First-principles data

Task: estimate the DFT code (r2SCAN) result for SnS–10% SnSe solid solution with 10^18.55 cm⁻³ Li doping, grown at 400 °C (anion share 1).
Answer: log₁₀ of the free-hole density n_h in cm⁻³ 19.79

Q: What does our DFT code (r2SCAN) give for Ge grown at 900 °C and doped with Ga to 10^20.22 cm⁻³?
A: The log₁₀ of the free-hole density n_h in cm⁻³ is 20.22 and the chemical-potential supersaturation is -0.604 eV.

Q: What does VASP (PBEsol) give for 10^19.48 cm⁻³ Na-doped SnSe from growth at 200 °C and anion share 1?
A: The log₁₀ of the free-hole density n_h in cm⁻³ is 19.50, the acceptor depth is 0.00147 eV, the log10 of the solubility limit in cm⁻³ is 20.08 and the chemical-potential supersaturation is -0.153 eV.

Q: What does VASP (PBEsol with hybrid band edges) give for 10^18.16 cm⁻³ Zn-doped GaAs from growth at 400 °C and anion share 0.55?
A: The log₁₀ of the free-hole density n_h in cm⁻³ is 18.11, the acceptor depth is 0.0223 eV, the log10 of the compensating charge concentration in cm⁻³ is 12.42 and the chemical-potential supersaturation is -0.195 eV.